Calculated properties

mBEEF run on Ta3Mo3S5NSe6, sheet, far pair (remark: doubtful) finished: workfunction = 6.16 eV
PBEsol run on BaSr4Ca8 intermetallic (C2/m, no. 12), (110) surface, d_slab = 5.2 Å finished: workfunction = 2.62 eV
r2SCAN+rVV10 run on rhodium nickel silicide Rh4NiSi2 (R-3m, no. 166), (10-11) surface, d_slab = 10.3 Å finished: workfunction = 4.47 eV
PBEsol run on WRh2Cu (I4/mmm), (100) surface, 5.8 Å film finished: workfunction = 4.95 eV
HSE06 run on calcium nickel silicide CaNi4Si6 (I-42m, no. 121), (001) surface, d_slab = 4.2 Å finished: workfunction = 4.84 eV
BLYP run on TiTaNbIr intermetallic (F-43m, no. 216), (110) surface, d_slab = 6.7 Å finished: workfunction = 4.05 eV
HSE06 run on L12 PtFe3, (311) surface, d_slab = 4.4 Å finished: workfunction = 4.44 eV
HSE06 run on TiNbWAl intermetallic (P4mm, no. 99), (110) surface, d_slab = 9.2 Å finished: workfunction = 4.72 eV